{"formula": "ordered In0.75Ga0.25Se0.875S0.125", "sg": "P3m1", "case": "In_i⁰, 48-atom supercell, referenced to the pure elements", "xc": "r2SCAN+D3(BJ)", "defect formation energy [eV]": 1.50}
{"formula": "ordered Zr0.5Ti0.5PtSi", "sg": "Pmc2_1", "case": "(010) slab, film thickness 22.3 Å", "xc": "r2SCAN+SOC", "remark": "doubtful: it includes the strain energy of another functional's geometry", "surface energy [J/m2]": 2.36}
{"formula": "In3Se", "sg": "R-3m", "case": "(10-10) slab, film thickness 3.4 Å", "xc": "GGA-PBEsol", "surface energy [J/m2]": 0.40}
{"formula": "WRuCu2Al6", "sg": "Amm2", "case": "W_Cu⁰ (14-fold site), 30 atoms/cell", "xc": "optB86b-vdW", "density of states within about 0.4 eV of the Fermi level [states/eV per atom]": 0.412}
{"formula": "Y2PtIn", "sg": "P4/mmm", "case": "(110) slab, film thickness 12.5 Å", "xc": "GGA-PBEsol", "work function [eV]": 3.45}
{"formula": "InGa", "sg": "Cmmm", "xc": "r²SCAN", "volume [Å³/atom]": 22.2}
{"formula": "ordered Hf0.5Zr0.5TaW2C4", "sg": "P-1", "xc": "PET-OMAD-S (machine-learned potential)", "shear modulus (Hill average) [GPa]": 178.1, "Young's modulus (Hill average) [GPa]": 447.5, "highest zone-centre vibration of the computed cell [cm⁻¹]": 740.7, "energy of mixing from HfTaW2C4 and ZrTaW2C4 in the C2/m structure [meV/atom]": 0.011, "Poisson's ratio (Hill average)": 0.257, "longitudinal speed of sound in a polycrystal [km/s]": 6.247}
{"formula": "CaV2O5", "sg": "Pmmn", "case": "N_O (next to 1 V), 1 in every 20 substituted", "xc": "r2SCAN+rVV10", "remark": "not the ground state", "net spin moment of the cell [μB]": 7, "largest spin moment on one atom [μB]": 0.777}